1. Ga3Al5N8 (space group P3m1), P3m1 order with 38% unlike pairs: SevenNet-0 (machine-learned potential) energy relative to the P3m1 order with 25% unlike pairs -1.264 meV/atom